Relaxed structures from a DFT study of the aqueous cleavage of the Ga-P bond of Ga(OH)2(H2O)-PH2 (a cluster model of GaP) by water; 2 further explicit waters, hydrolysis

They can include metastable forms and fragments. Learned potentials proposed many of the starting structures.

An intermediate (1 Ga, 12 H, 6 O and 1 P atoms, singlet), relaxed in B3LYP-D4 in a continuum of water:
20
pbc="F F F"
O -0.587 -0.946 -1.446
Ga -0.428 0.162 0.047
O -1.546 1.626 0.221
O 0.631 -0.403 1.475
P -2.631 -1.208 1.194
O 1.129 1.206 -0.819
O 2.802 1.153 1.303
O 1.652 -0.52 -2.829
H -0.887 -1.84 -1.226
H -1.109 2.421 -0.119
H 0.125 -0.56 2.286
H 2.75 1.937 1.871
H -3.043 -0.897 2.51
H -3.888 -1.078 0.559
H 1.867 1.322 -0.163
H 1.499 0.708 -1.596
H 2.052 0.566 1.591
H -2.622 -2.616 1.322
H 0.784 -0.834 -2.457
H 1.452 -0.199 -3.721
